According to r2SCAN, Cu₃Se₄ (C2/m, no. 12) has a copper 3d density of states at the Fermi energy per eV per copper atom of 0.36 and a selenium 4p density of states at the Fermi energy per eV per selenium atom of 0.60.

At the r2SCAN+rVV10 level, PbBi₂Se₄ (R3̄m, no. 166) shows a mean Bader charge on lead atoms of 0.93 e, a mean Bader charge on bismuth atoms of 1.11 e and a mean Bader charge on selenium atoms of -0.79 e.

At the r2SCAN level, HfPd7Sb2 (I4/mmm) shows an imaginary part of the dielectric constant due to interband transitions at 3 eV of 13 and an imaginary part of the dielectric constant due to interband transitions at 5 eV of 6.6.

According to r2SCAN, LaPd₂Au₃ (Imm2, no. 44) has a bare Drude plasma energy of 2.77 eV, a minimum unscreened ħω_p over polarizations of 2.38 eV, a lowest-energy plasmon of 9.61 eV, an opaque-surface solar absorptance α_sol of 44 %, a T_lum (film thickness 10 nm) of 20 % and a width of the hyperbolic region of 0.00 eV.

According to r2SCAN, Ga₃Sn (I4/mmm, no. 139) has a ρλ along the worst axis of 6.59 ×10⁻¹⁶ Ω m².

According to r2SCAN+rVV10, AlTa3Te6 (Pnma) has a distance between the nearest aluminum and tellurium atoms of 2.70 Å and a distance between the nearest tantalum and tellurium atoms of 2.74 Å.

According to r2SCAN+rVV10, Tl₃LaY₂Se₆ (C2/m, no. 12) has an electron DOS effective mass of 3.5 m0, a NC (300 K) of 1.7e+20 per cm³, a splitting between the lowest and second-lowest conduction bands of 0.01 eV, an effective hole mass of 0.31 m0, a hole DOS effective mass of 0.33 m0 and a Nv at 300 K of 4.7e+18 per cm³.

At the r2SCAN level, Sr4O(SeO3)Se2 (Pm) shows a bulk modulus B of 51 GPa.